Cu2Se in P21/c, (100) facet
functional: r2SCAN+rVV10
surface formation energy: 0.2 J m⁻²